First-principles data

DFT-HSE06 gives Ru2Nb2CN2 [Imm2] a formation energy of -0.28 eV/atom.
DFT-r2SCAN predicts that B2 rhodium aluminide [Pm-3m] has a lattice constant a of 2.978 Å, a density of 8.168 g/cm³ and a mean distance to the nearest neighbour of 2.579 Å. Experimentally, it has a = 2.986 Å (CsCl type) and a density of 8.1 g/cm³ (X-ray).
DFT-r2SCAN gives AlZn3ScO6 [R3m] a volume of 11.2 Å³/atom.
DFT-HSE06 gives AgZnBi [C2/m] a lowest optical phonon at the zone centre (negative if imaginary) of 39.22 cm⁻¹.
DFT-PBEsol gives BeGeN2 [I-42d] (remark: without LO-TO splitting) a highest zone-center phonon frequency of 761 cm-1.
SOGGA gives ordered CGe0.5Si3.5 [R3m] (remark: doubtful: it includes the strain energy of another functional's geometry) a formation energy of 0.30 eV/atom.
PET-OMAD-S (machine-learned potential) gives AlAu [P-6m2] a volume of 18.2 Å³/atom.
mBEEF predicts that CuLaO3 [R-3c] ([0001] axis strained by +2.4%, remaining dimensions unchanged) has a density of states within about 0.2 eV of the Fermi level of 0.267 states/eV per atom, an energy relative to the unstrained cell of 3.127 meV/atom and a uniaxial stress, positive in tension of 5.393 GPa.
DFT-r2SCAN gives Ta2Mo [Cmcm] a volume of 17.1 Å³/atom.
DD-r²SCANH gives Ga5P4Sb [Imm2] (+1% biaxial strain in the (100) plane, other dimensions held) a calculated smallest direct gap of 1.382 eV.
DFT (LDA) predicts that AlB2-type zirconium diboride (under +4.5% shear between [11-20] and [1-100]) has a calculated band gap of 0.00 eV.
DFT (LDA) predicts that Sr4PBiO [I4mm] (remark: doubtful) has a hole mass (harmonic mean over directions) of 0.270 m_e.
DFT-PBEsol predicts that NbO (niobium monoxide) [Pm-3m] (uniaxially strained by +0.5% along [111]) has a density of states within about 0.2 eV of the Fermi level of 0.375 states/eV per atom, a Drude plasma energy (mean over directions) of 5.535 eV, a Drude plasma energy (in the basal plane) of 5.537 eV, a Drude plasma energy (along c) of 5.532 eV, a resistivity times mean free path, ρλ (mean over directions) of 10.17 10⁻¹⁶ Ω m² and a resistivity times mean free path, ρλ (in the basal plane) of 10.16 10⁻¹⁶ Ω m².
PET-OMat-S (machine-learned potential) gives Y3La5Mg4 [I4/mmm] a bulk modulus of 30 GPa.
DFT-r2SCAN gives Ag2P2O7 [C2/m] (under +1.12% shear between [001] and [010]) a lowest optical phonon at the zone centre (negative if imaginary) of 58.03 cm⁻¹.
DFT-PBEsol gives K2S [Fm-3m] a lattice constant a of 7.344 Å, a density of 1.849 g/cm³, a mean distance to the nearest neighbour of 3.180 Å, a shortest distance from S to its first shell of neighbours of 3.180 Å and a longest distance from S to its first shell of neighbours of 3.180 Å. Experiment gives it a = 7.406 Å (cubic) and a density of 1.74 g/cm³ (cubic, 298 K).